Computed values

According to r2SCAN, a periodically ordered alloy containing 1 Y_Cu per 16 Cu lattice sites in copper (Fm3̄m) (Cu₁₅Y (neutral, Im-3m), loaded in tension along [110] with the transverse and shear stresses relaxed) has a distance between the Cu-Cu neighbours that the load stretches most (at 5.8% tensile strain) of 2.695 Å, a distance between the Cu-Cu neighbours that the load stretches most (at 6.2% tensile strain) of 2.713 Å, a distance between the Cu-Cu neighbours that the load stretches most (at 6.9% tensile strain) of 2.738 Å and a distance between the Cu-Cu neighbours that the load stretches most (at 7.5% tensile strain) of 2.761 Å.